Simulation summary

compound & space group & theory & enthalpy of formation [eV/atom] & experimental value \\
\hline
cubic Hg$_2$Nb$_2$O$_7$ & Fd$\bar{3}$m & r2SCAN & -2.0 & - \\
Cs2NiO3 & P-1 & r2SCAN+U & -1.2 & - \\
α-nickel monosulfide & P6$_3$/mmc & r2SCAN+rVV10 & -0.5 & formation enthalpy -92.8 kJ/mol (NiAs type, 298 K) \\
tetragonal K$_2$V$_4$F$_{13}$ & I4/mmm & r2SCAN & -3.2 & - \\
monoclinic AlRe$_2$O$_6$ & P2$_1$/c & r2SCAN & -2.1 & - \\
EuMnO3 & Pnma & PBE & -2.4 & - \\
Ra2YGaTe5 & P-1 & r2SCAN & -1.5 & - \\
monoclinic Li$_2$MnF$_5$ & C2/c & r2SCAN & -3.0 & - \\
rhombohedral Zn$_2$P$_2$Se$_6$ (zinc phosphorus triselenide) & R$\bar{3}$ & r2SCAN & -0.4 & - \\
cubic TlBiF$_6$ & Fm$\bar{3}$m & r2SCAN & -2.1 & - \\
Ti2FeIrSb2 & R3m & r2SCAN & -0.6 & - \\
Pd2MnGe & P63/mmc & r2SCAN & -0.4 & - \\
tetragonal LiThNF$_2$ & I4$_1$/amd & r2SCAN+rVV10 & -3.1 & - \\
Fe4Sb3S5 & P1 & PBE & -0.3 & - \\
orthorhombic Cs$_3$FeO$_4$ & Pnma & r2SCAN+U & -1.5 & - \\
CaBiO2Br & P21/m & HSEsol & -2.0 & - \\
rhombohedral Ca$_2$PI & R$\bar{3}$m & HSE06 & -1.5 & - \\
Tl4CuOF4 & P4/nmm & r2SCAN & -1.6 & - \\
CNS2F5 & P-1 & r2SCAN+D4 & -1.1 & - \\
orthorhombic K$_4$CuHgO$_4$ & Imma & r2SCAN+rVV10 & -1.1 & - \\
orthorhombic NaCoO$_2$ (sodium cobalt oxide) & Pna2$_1$ & r2SCAN & -1.4 & - \\
LaNi2Zn3 & P6/mmm & PBE & -0.4 & - \\
monoclinic Zn$_2$MnCr$_3$O$_8$ & P2/c & r2SCANh & -2.3 & - \\
monoclinic Rh$_4$PbBiSb$_2$ & Pm & r2SCAN & -0.4 & - \\